non-crystalline 69.1HfO2-27.8TiO2-3.1Nb2O5 (mol%)
functional: r2SCAN
remark: a learned potential made the glass
static dielectric constant: 22.0

non-crystalline 55.5In2O3-26.4Ga2O3-18.2SiO2 (mol%)
functional: r2SCAN
remark: a learned potential made the glass
static dielectric constant: 13.2